| Compound | Space group | measured | Functional | Remark | Result |
|---|---|---|---|---|---|
| tetragonal Ba₂TiSi₂O₈(100) on orthorhombic ScAlO₃(110) | - | - | r2SCAN+rVV10 with HSE06 band edges | - | valence band offset (Ba₂TiSi₂O₈ relative to ScAlO₃) -0.535 eV; conduction band offset (Ba₂TiSi₂O₈ relative to ScAlO₃) -1.21 eV |
| cubic NaCl(100)/tetragonal SrMoO₄(001) | - | - | r2SCAN+rVV10 | - | work of separation 0.595 J m⁻²; shortest nearest-neighbour distance across the interface 2.30 Å; interface dipole Δ -0.415 eV |
| In/Ge(100) interface | - | In on Ge: Schottky barrier for electrons = 0.64 eV (300 K, n-type) | r2SCAN with HSE06 band edges | - | Schottky barrier to the conduction band 0.749 eV; Schottky barrier to the valence band -0.0968 eV |
| I4/mcm TlInSe2(110) on Cmcm CsCuO(110) | - | - | r2SCAN+rVV10 with HSE06 band edges | - | valence band offset (TlInSe₂ relative to CsCuO) -0.476 eV; conduction band offset (TlInSe₂ relative to CsCuO) -1.71 eV |
| cubic NbN(100)/tetragonal PrOCl(001) | - | - | r2SCAN+rVV10 | - | shortest nearest-neighbour distance across the interface 2.99 Å; interface dipole Δ 0.0332 eV |
| orthorhombic LaYO₃(100)/monoclinic Al₂O₃(100) | - | - | r2SCAN+rVV10 | - | work of separation 1.32 J m⁻²; shortest nearest-neighbour distance across the interface 1.85 Å; interface dipole Δ -0.986 eV |
| cubic CdTe(110)/monoclinic CuNbO₃(110), fit 2 | - | - | r2SCAN+rVV10 | - | work of separation 0.542 J m⁻²; shortest nearest-neighbour distance across the interface 2.23 Å; interface dipole Δ -0.669 eV |
| SrHfO3/Ba0.5Pb0.5Hf0.75Ti0.25O3 on YInO3(001) | - | - | a dielectric-dependent hybrid+SOC | this method failed a lab check: barrier for electrons | conduction band offset (Ba₀.₅Pb₀.₅Hf₀.₇₅Ti₀.₂₅O₃ relative to SrHfO₃) -1.58 eV |
| hexagonal YGa₂(112̄0)/hexagonal Zr(101̄0), fit 4 | - | - | r2SCAN+rVV10 | - | work of separation 3.03 J m⁻²; shortest nearest-neighbour distance across the interface 2.63 Å; contact potential 0.518 eV |
| Im-3m W(110) on Immm RbO(011) | - | - | r2SCAN+rVV10 | this method failed a lab check: work of separation | work of separation 0.521 J m⁻² |
| Fm-3m AgBr(110) on C2/m Ga2O3(100) | - | - | r2SCAN+rVV10 | - | work of separation 0.453 J m⁻²; shortest nearest-neighbour distance across the interface 2.49 Å; interface dipole Δ 0.904 eV |
| rhombohedral Sb(0001)/cubic CsAu(110) | - | - | r2SCAN+rVV10 | this method failed a lab check: work of separation | work of separation 0.438 J m⁻² |
| Fm-3m MnO(100) on Pbcn Rh2S3(100) | - | - | r2SCAN+rVV10 with HSE06 band edges | - | valence band offset (MnO relative to Rh₂S₃) -0.642 eV; conduction band offset (MnO relative to Rh₂S₃) 1.22 eV |
| tetragonal W₂B(001)/hexagonal MoSe₂(0001) | - | - | r2SCAN+rVV10 | - | shortest nearest-neighbour distance across the interface 2.53 Å; interface dipole Δ 0.529 eV |
| R-3m PdCoO2(01-12) on R-3 ScCl3(0001) | - | - | r2SCAN+rVV10 with HSE06 band edges | this method failed a lab check: a barrier's change between two metals on one substrate | Schottky barrier to the conduction band 0.938 eV; Schottky barrier to the valence band 4.21 eV |
| amorphous SiO₂/HfO₂ stack with an oxide layer whose cations are 75% calcium and 25% aluminum | - | - | r2SCAN | a learned potential made the glass | change in threshold voltage -0.668 V; thickness added by the inserted layer 2.00 Å; energy per cation with respect to the bulk crystalline oxide -0.529 eV |
| cubic NdCd(110)/cubic Au(111) | - | - | r2SCAN+rVV10 | - | work of separation 2.69 J m⁻²; shortest nearest-neighbour distance across the interface 2.75 Å; contact potential -1.69 eV |
| cubic NdSe(100)/orthorhombic LaRh(010) | - | - | r2SCAN+rVV10 | - | work of separation 0.949 J m⁻²; shortest nearest-neighbour distance across the interface 2.58 Å; contact potential -0.292 eV |
| P63/mmc MoS2(0001) on P21/m PbTi3O7(001) | - | - | r2SCAN+rVV10 with HSE06 band edges | - | valence band offset (MoS₂ relative to PbTi₃O₇) 1.13 eV; conduction band offset (MoS₂ relative to PbTi₃O₇) -0.710 eV |
| CuCdGaS₃ | Cm, monoclinic | - | r2SCAN | - | density ρ 4.58 g/cm3; formation energy with respect to competing phases 28 meV per atom; cohesive energy 3.49 eV/atom |
| tetragonal YVO₄(100) on trigonal Ge₂As₂Te₅(0001) | - | - | r2SCAN+rVV10 with HSE06 band edges | - | valence band offset (YVO₄ relative to Ge₂As₂Te₅) -3.88 eV; conduction band offset (YVO₄ relative to Ge₂As₂Te₅) 0.118 eV |
| NbFeSb | F-43m | - | r2SCAN | - | shear modulus of elasticity 89 GPa; elastic modulus 229 GPa |
| hexagonal InN(0001)A on rhombohedral Sb₂Te₃(0001) | - | - | r2SCAN+rVV10 with HSE06 band edges | - | valence band offset (InN relative to Sb₂Te₃) -1.36 eV; conduction band offset (InN relative to Sb₂Te₃) -0.891 eV |
| trigonal Sc₂C(0001)/hexagonal SrCuAs(0001) | - | - | r2SCAN+rVV10 | - | shortest nearest-neighbour distance across the interface 3.68 Å; interface dipole Δ 2.16 eV |